| Compound | Space group | System | Functional | Remark | Result | expt. |
|---|---|---|---|---|---|---|
| MoNi<sub>5</sub> | No. 216 | - | MACE-MPA-0 (machine-learned potential) | - | bulk modulus 244 GPa | - |
| CaInGe | No. 194 | neutral In monovacancy (V<sub>In</sub>), 36-atom supercell, referenced to the pure elements | LDA | doubtful: it includes the strain energy of another functional's geometry | formation energy 0.9 eV | - |
| laitakarite (Bi<sub>4</sub>Se<sub>3</sub>) | - | - | r2SCAN+D3(BJ) | - | lattice constant a 4.272 Å; lattice constant c 40.65 Å | a = 4.27, c = 39.9 Å (single crystal) |
| VAl<sub>4</sub>O<sub>7</sub> | No. 63 | neutral interstitial O (O<sub>i</sub>), 24-atom supercell, referenced to the pure elements | PBEsol | - | formation energy -3.4 eV | - |